Calculated properties

At the harmonic transition-state theory on optB88-vdW//rev-vdW-DF2 level, the surface reaction Ir(CH₂CCH₂)(CO)₃_ads → Ir(CO)₃_ads + CH₂CCH₂_ads over Ir(111) (remark: the same calculation in rev-vdW-DF2 missed its lab check on barriers; a lower path, on which other bonds change too, may exist) shows a log10 of the rate constant of the forward reaction in s⁻¹ at 200 °C of 4.0, a log10 of the rate constant of the forward reaction in s⁻¹ at 300 °C of 5.6, a log10 of the rate constant of the forward reaction in s⁻¹ at 400 °C of 6.8 and a log10(k_rev/s⁻¹) at 300 °C, per site at unit coverages of 3.2. According to harmonic transition-state theory on RPBE//rev-vdW-DF2, the reaction Ta(NH)I2* → TaNI2* + H* on N-terminated ε-TaN(10-11) has a log10 of the rate constant of the forward reaction in s⁻¹ at 200 °C of 3.1, a log10 of the rate constant of the forward reaction in s⁻¹ at 300 °C of 4.8, a log10 of the rate constant of the forward reaction in s⁻¹ at 400 °C of 6.0 and a log10(k_rev/s⁻¹) at 300 °C, per site at unit coverages of -1.0.